Simulation summary

Formula	Space group	Case	Functional	Remark	E_surf [J/m2]
La3SiI5	P-1	(001) surface, 9.1 Å film	r2SCAN meta-GGA	-	0.09
(101) CoNiSi4 surface	P4/mmm, No. 123	6.2 Å film	SevenNet-0 (machine-learned potential)	-	0.91
(001) cubic sodium selenoantimonate surface	I-43m, No. 217	18.5 Å film	DFT (PBE)	doubtful: it includes the strain energy of another functional's geometry	0.16
thortveitite-type Mg2As2O7	C2/m	(110) surface, 10.2 Å film	DFT (PBEsol)	doubtful: the cells may differ in a second way, such as a distortion that only some of them made, so their differences needn't come from the stated change	0.57
(001) TaW6 surface	C2/m, No. 12	7.0 Å film	DFT (PBE)	doubtful: it includes the strain energy of another functional's geometry	3.99
(110) In2TeS surface	Pmn21, No. 31	7.8 Å film	TPSS	doubtful: it includes the strain energy of another functional's geometry	0.10
(010) Ta2NbN3 surface	Imm2, No. 44	13.5 Å film	DFT (PBEsol)	-	3.43
(001) MoPt2-type VNi2 surface	-	15.0 Å film	WC	-	3.40
(10-10) MnZnTe2 surface	P-3m1, No. 164	7.1 Å film	DFT (PBE)	-	0.21
(100) LaYV2O8 surface	I-4m2, No. 119	10.9 Å film	DFT (PBE)	doubtful: it includes the strain energy of another functional's geometry	0.40
(110) HfGeTe4 surface	Cmc21, No. 36	3.8 Å film	DFT-LDA	doubtful: it includes the strain energy of another functional's geometry	0.54
HfTe2	Fd-3m	(001) surface, 11.3 Å film	DFT (PBEsol)	-	0.47